Computed values

At the r²SCAN level, a dilute Ru impurity in magnesium hafnium nitride (MgHf5N6) (C2/m, no. 12) shows a heat of solution of Ru on N's site of 5.02 eV, a heat of solution of Ru on N's site at saturation of 6.02 eV and a change of volume by one atom of Ru on N's site of 15.4 Å³.